With r²SCAN, we obtain for MnFe₂B₄ [Immm, orthorhombic] a shear modulus of 170 GPa, a Young's modulus of 411 GPa, a Poisson ratio of 0.21, a density of 6.28 g/cm³, a hydrostatic bulk modulus of 231 GPa and a universal anisotropy index of 0.18.